cubic perovskite TlNiF3, (110) biaxial strain, ε∥ = +2%, ε⊥ = 0 by PBEsol+DMFT → largest long-lived d-shell local moment in the paramagnetic state 1.942 μB, largest instantaneous d-electron local moment 1.957 μB
orthorhombic Fe2Co3PtNi2 [Pmm2, orthorhombic] by PBEsol+DMFT → largest long-lived d-shell local moment in the paramagnetic state 2.444 μB, largest instantaneous d-electron local moment 2.717 μB
orthorhombic Cu3InS6 [Cmmm, orthorhombic] by PBEsol+DMFT → largest long-lived d-shell local moment in the paramagnetic state 0.028 μB, largest instantaneous d-electron local moment 0.516 μB, quasiparticle mass enhancement factor m*/mb 1.012
cubic TaIrCo4 [F-43m, cubic], (001) biaxial strain, ε = +0.75% by PBEsol+DMFT → largest long-lived d-shell local moment in the paramagnetic state 0.544 μB, largest instantaneous d-electron local moment 1.526 μB, quasiparticle mass enhancement factor m*/mb 1.742